Calculated properties

MgH10As4O16 (space group P-1) was studied in r²SCAN+rVV10, where its m* of holes at 3° from the a-axis equals 5.1 m_e, its hole mass m_h at 10° off the b-axis equals 9.7 m_e and its effective mass of holes at 9° to the ab-plane normal equals 38 m_e.
Within r²SCAN, Nd2AlO3N (space group I4mm) is found to have an in-plane (ab) hole effective mass of 0.46 m_e and an effective hole mass along the crystallographic c axis of 27 m_e.
Li2PaF7 (space group C2/c) was studied in r²SCAN, where its m_h* normal to the bc plane equals 12 m_e, its hole effective mass along [010] equals 18 m_e and its effective hole mass along the crystallographic c axis equals 26 m_e.
Ba6ZnMn2Cl6F12 (space group P-3) was studied in r²SCAN+U, where its effective hole mass along the crystallographic c axis equals 8.6 m_e.